First-principles data

Formula  Space group  Case  Method  Remark  Result
In3GaN4  P-43m  neutral Ga-on-In antisite, 32-atom cell  PBEsol  -  mean outward NN displacement Δr around the defect -0.161 angstrom; maximum atomic displacement in the host lattice 0.161 angstrom
NiCuAl  Cm  (010) surface, 5.5 Å film  r2SCAN  doubtful: it includes the strain energy of another functional's geometry  specific surface energy 1.81 J/m^2
Hg4Pt  No. 229  V_Hg[0] defect, 25-atom cell, Hg-rich  PET-OMat-S (machine-learned potential)  -  ΔEf 0.28 eV
PbTl  -  (11-20)-cut slab, about 10 Å thick ({110} on the underlying cubic axes), with In for the outermost Pb  LDA  -  work function Φ 4.12 eV
Cu5Ir  No. 12  (100)-oriented surface, 18.8 Å film  r2SCAN  -  DOS within ~0.2 eV of EF 0.523 states/eV per atom
VTaO5  No. 31  (100)-oriented surface, 3.8 Å film  revPBE  -  electron affinity χ 4.38 eV
Hf2Si2PI  No. 99  Si_P[0] defect, 24-atom cell, from the pure elements  PBE  doubtful: it includes the strain energy of another functional's geometry  ΔEf 1.57 eV
SnGeBi4Te8  No. 12  -  PET-OMAD-S (machine-learned potential)  doubtful: it includes the strain energy of another functional's geometry  heat of formation -0.21 eV atom⁻¹
CuLaSbO  No. 129  (100)-oriented surface, 6.1 Å film  PW91  -  specific surface energy 0.81 J/m^2
Ti3Hf2N5  No. 71  (001)-oriented surface, 22.9 Å film  PBE  -  DOS within ~0.2 eV of EF 0.457 states/eV per atom
RuSrBaO4  No. 107  (100)-oriented surface, 5.8 Å film  MACE-MPA-0 (machine-learned potential)  -  specific surface energy 0.99 J/m^2
WMoNa4O8  No. 216  -  HSE06@PBE  -  calculated bandgap 6.38 eV
AlGaInN3  No. 156  -  PET-OMat-S (machine-learned potential)  -  Voigt–Reuss–Hill shear modulus 84.36 GPa; Hill Young's modulus EH 213.6 GPa; elastic stiffness coefficient c11 266.3 GPa; elastic stiffness coefficient c12 94.48 GPa; elastic stiffness coefficient c13 82.95 GPa; elastic stiffness coefficient c33 318.3 GPa
H16AsP3F4  No. 8  -  LDA  doubtful  directional harmonic mean hole mass ⟨1/mh*⟩⁻¹ 4.410 m0
2H-SiC  P63mc  (10-10) surface, 8.0 Å film, hydrogen-capped  PBEsol  -  ionization potential (IP) 4.97 eV
In3GaAlAs5  Cm  neutral As vacancy (next to 1 Al and 3 In), 30-atom cell, from the pure elements  r2SCAN  doubtful  ΔEf 2.76 eV